Simulation summary

amorphous phase of In-Ga-Zn-O with 5:1:6 cation stoichiometry, O atom (neighbours In at 2.02 Å (which has 5 O), In at 2.08 Å (5 O), In at 2.17 Å (6 O), In at 2.58 Å (6 O)), quenched, defect-free, sample ID 6, 1 eV broadening applied, energy calibrant: measured ZnO peak; r2SCAN with a full core hole (remark: not checked against measurements; a learned potential made the glass); peak cross-section of the O K-edge absorption (1st of 2 peaks): 0.85 Mb; peak cross-section of the O K-edge absorption (2nd of 2 peaks): 0.84 Mb
amorphous Ga-Zn oxide (Ga:Zn = 2:1), O atom (neighbours Ga at 1.85 Å (which has 4 O), Ga at 1.87 Å (4 O), Ga at 1.92 Å (4 O); 3.99 Å from the defect) at an O vacancy (charge +2; the missing O was bonded to 2 Ga and 1 Zn; nearest metals Ga at 2.1 Å, Zn at 2.1 Å, Ga at 2.5 Å, Zn at 2.8 Å and Ga at 3.1 Å), 1 eV broadening, energy scale calibrated to ZnO's measured peak; r2SCAN with half a core hole (remark: not checked against measurements; a learned potential made the glass; includes a lasting rearrangement of the glass); peak cross-section of the O K-edge absorption (1st of 2 peaks): 1.41 Mb; peak cross-section of the O K-edge absorption (2nd of 2 peaks): 0.66 Mb
amorphous phase of In-Ga-Zn-O with 2:3:1 cation stoichiometry, O atom (neighbours Ga at 1.81 Å (which has 4 O), Ga at 1.92 Å (5 O), In at 2.12 Å (6 O)), quenched, defect-free, sample ID 1, 1 eV broadening applied, energy calibrant: measured ZnO peak; r2SCAN with a full core hole (remark: not checked against measurements; a learned potential made the glass); peak cross-section of the O K-edge absorption (1st of 4 peaks): 0.91 Mb; peak cross-section of the O K-edge absorption (2nd of 4 peaks): 0.97 Mb; peak cross-section of the O K-edge absorption (3rd of 4 peaks): 0.36 Mb; peak cross-section of the O K-edge absorption (4th of 4 peaks): 0.35 Mb
non-crystalline Ga<sub>2</sub>O<sub>3</sub>, O atom (neighbours Ga at 1.85 Å (which has 4 O), Ga at 1.94 Å (5 O), Ga at 2.05 Å (5 O); 2.5 Å from the defect) at an O vacancy (charge +2; the missing O was bonded to 3 Ga; nearest metals Ga at 2.2 Å, Ga at 2.5 Å, Ga at 2.5 Å, Ga at 3.0 Å and Ga at 3.6 Å), broadening of 1 eV, energy axis shifted so the ZnO peak matches experiment; r2SCAN with half a core hole (remark: not checked against measurements; a learned potential made the glass); peak cross-section of the O K-edge absorption (1st of 3 peaks): 1.14 Mb; peak cross-section of the O K-edge absorption (2nd of 3 peaks): 0.85 Mb; peak cross-section of the O K-edge absorption (3rd of 3 peaks): 0.99 Mb
indium gallium oxide (amorphous, 2 In per 1 Ga), O atom (neighbours Ga at 1.89 Å (which has 5 O), Ga at 1.98 Å (5 O), In at 2.12 Å (5 O)), quenched, defect-free, sample ID 6, 1 eV broadening applied, energy calibrant: measured ZnO peak; r2SCAN with half a core hole (remark: not checked against measurements; a learned potential made the glass); peak cross-section of the O K-edge absorption (1st of 2 peaks): 1.16 Mb; peak cross-section of the O K-edge absorption (2nd of 2 peaks): 1.05 Mb
amorphous In-Zn oxide (In:Zn = 2:1), O atom (neighbours Zn at 2.12 Å (which has 4 O), In at 2.12 Å (6 O), In at 2.19 Å (6 O), In at 2.30 Å (6 O)), defect-free, quenched sample 6, 1 eV broadening, energy scale calibrated to ZnO's measured peak; LAK with a full core hole on r2SCAN geometries (remark: not checked against measurements; a learned potential made the glass); peak cross-section of the O K-edge absorption (1st of 3 peaks): 1.18 Mb; peak cross-section of the O K-edge absorption (2nd of 3 peaks): 0.78 Mb; peak cross-section of the O K-edge absorption (3rd of 3 peaks): 0.52 Mb
InGaZnO<sub>4</sub> in a low-density amorphous state at 5.24 g/cm³, O atom (of a hydroxyl; neighbours In at 2.02 Å (which has 4 O), In at 2.12 Å (5 O); H at 0.996 Å; 1.0 Å from the defect) at interstitial H (charge +1; as a hydroxyl; nearest metals Zn at 2.4 Å, In at 2.5 Å, In at 2.7 Å, In at 2.7 Å and Zn at 3.6 Å), broadening of 1 eV, energy axis shifted so the ZnO peak matches experiment; r2SCAN with half a core hole (remark: not checked against measurements; a learned potential made the glass); peak cross-section of the O K-edge absorption (1st of 3 peaks): 0.60 Mb; peak cross-section of the O K-edge absorption (2nd of 3 peaks): 1.14 Mb; peak cross-section of the O K-edge absorption (3rd of 3 peaks): 1.15 Mb
amorphous phase of In-Ga-Zn-O with 2:1:3 cation stoichiometry, O atom (of a hydroxyl; neighbours In at 2.16 Å (which has 6 O), In at 2.22 Å (5 O), Zn at 2.28 Å (5 O); H at 0.964 Å; 0.96 Å from the defect) at interstitial H (charge +1; as a hydroxyl; nearest metals In at 2.7 Å, In at 2.8 Å, Zn at 2.8 Å, Zn at 2.8 Å and Ga at 3.1 Å), broadening of 1 eV, energy axis shifted so the ZnO peak matches experiment; LAK with a full core hole on r2SCAN geometries (remark: not checked against measurements; a learned potential made the glass; includes a lasting rearrangement of the glass); peak cross-section of the O K-edge absorption (1st of 2 peaks): 1.39 Mb; peak cross-section of the O K-edge absorption (2nd of 2 peaks): 1.01 Mb
amorphous phase of In-Ga-Zn-O with 3:2:1 cation stoichiometry, O atom (neighbours Ga at 1.85 Å (which has 4 O), Zn at 1.95 Å (4 O), In at 2.16 Å (5 O)), quenched, defect-free, sample ID 1, 1 eV broadening applied, energy calibrant: measured ZnO peak; LAK with a full core hole on r2SCAN geometries (remark: not checked against measurements; a learned potential made the glass); peak cross-section of the O K-edge absorption (1st of 5 peaks): 0.77 Mb; peak cross-section of the O K-edge absorption (2nd of 5 peaks): 0.86 Mb; peak cross-section of the O K-edge absorption (3rd of 5 peaks): 0.70 Mb; peak cross-section of the O K-edge absorption (4th of 5 peaks): 0.59 Mb; peak cross-section of the O K-edge absorption (5th of 5 peaks): 0.41 Mb
gallium zinc oxide (amorphous, 1 Ga per 1 Zn), O atom (neighbours Ga at 1.82 Å (which has 4 O), Zn at 1.89 Å (3 O), Ga at 1.91 Å (4 O); 2.81 Å from the defect) at an O vacancy (charge 0; the missing O was bonded to 2 Ga and 1 Zn; nearest metals Zn at 1.4 Å, Ga at 1.7 Å, Ga at 3.0 Å, Ga at 3.1 Å and Ga at 3.4 Å), broadening of 1 eV, energy axis shifted so the ZnO peak matches experiment; r2SCAN with half a core hole (remark: not checked against measurements; a learned potential made the glass); peak cross-section of the O K-edge absorption (the only peak): 1.30 Mb
indium zinc oxide (amorphous, 1 In per 5 Zn), O atom (neighbours Zn at 1.94 Å (which has 4 O), Zn at 1.96 Å (4 O), Zn at 1.96 Å (4 O), Zn at 2.03 Å (5 O)), quenched, defect-free, sample ID 5, 1 eV broadening applied, energy calibrant: measured ZnO peak; LAK with a full core hole on r2SCAN geometries (remark: not checked against measurements; a learned potential made the glass); peak cross-section of the O K-edge absorption (1st of 3 peaks): 1.13 Mb; peak cross-section of the O K-edge absorption (2nd of 3 peaks): 1.00 Mb; peak cross-section of the O K-edge absorption (3rd of 3 peaks): 0.46 Mb
indium gallium oxide (amorphous, 1 In per 2 Ga), O atom (neighbours Ga at 1.84 Å (which has 5 O), Ga at 1.85 Å (5 O), In at 2.17 Å (6 O)), quenched, defect-free, sample ID 6, 1 eV broadening applied, energy calibrant: measured ZnO peak; r2SCAN with a full core hole (remark: not checked against measurements; a learned potential made the glass); peak cross-section of the O K-edge absorption (1st of 4 peaks): 0.97 Mb; peak cross-section of the O K-edge absorption (2nd of 4 peaks): 0.88 Mb; peak cross-section of the O K-edge absorption (3rd of 4 peaks): 0.84 Mb; peak cross-section of the O K-edge absorption (4th of 4 peaks): 0.38 Mb